Formula; Functional; Remark; Result
Ti6O(0001) covered by NiSb(0001); r2SCAN+rVV10; -; "work of separation 3.65 J/m²; shortest distance across 2.33 Å; contact potential -0.14 eV"
Ba2TiO4(10-1) covered by rhombohedral GeTe(11-20); r2SCAN+rVV10; -; "work of separation 0.85 J/m²; shortest distance across 1.87 Å; interface dipole 2.08 eV"
I41/amd HfSiO4(101) on P-4m2 Ga2AsP(112) [zincblende (110)]; r2SCAN+rVV10; -; "work of separation 0.58 J/m²; shortest distance across 1.99 Å; interface dipole -0.34 eV"
Bi2Se3(0001) covered by Ni3P(110); r2SCAN+rVV10; this method failed a lab check: work of separation; work of separation 0.79 J/m²
Fe(110) on GaN(10−10); r2SCAN+rVV10; this method failed its lab check; "work of separation 2.68 J/m²; work of adhesion (at most twice the metal's surface energy) 2.68 J/m²; contact angle 93 degrees"
YAg(100) covered by ZrN(100); r2SCAN+rVV10; -; "work of separation 2.04 J/m²; shortest distance across 2.55 Å; contact potential -1.23 eV"
ZrOS(110) covered by ZrN(100); r2SCAN+rVV10; this method failed a lab check: work of separation; work of separation 1.22 J/m²
InNbO4(110) covered by cubic CdSe(110); r2SCAN+rVV10; -; "work of separation 0.53 J/m²; shortest distance across 2.23 Å; interface dipole 0.00 eV"
Sr3P4(010) covered by Sb2Te(0001); r2SCAN+rVV10; this method failed a lab check: work of separation; work of separation 0.55 J/m²
Ho(0001) covered by CaTi2O4(001); r2SCAN+rVV10; -; "work of separation 2.36 J/m²; shortest distance across 2.10 Å; contact potential -0.51 eV"
Na5NpO6(010) covered by BeSe(110); r2SCAN+rVV10; -; "work of separation 0.63 J/m²; shortest distance across 1.50 Å; interface dipole 2.70 eV"
LuPd(110) covered by FeCo(110); r2SCAN+rVV10; -; "work of separation 3.26 J/m²; shortest distance across 2.51 Å; contact potential 1.61 eV"
AgAlTe2(101) covered by hexagonal La(0001); r2SCAN+rVV10; this method failed a lab check: work of separation; work of separation 1.77 J/m²
Ti(0001) covered by hexagonal NbN(10-11); r2SCAN+rVV10; -; "work of separation 4.14 J/m²; shortest distance across 2.23 Å; contact potential -1.01 eV"
PtCoO2(0001) covered by Nb5N6(0001); r2SCAN+rVV10; -; "work of separation 4.39 J/m²; shortest distance across 1.99 Å; contact potential -4.34 eV"
V2O5(001) covered by RuAl(111); r2SCAN+rVV10; this method failed a lab check: work of separation; work of separation 2.26 J/m²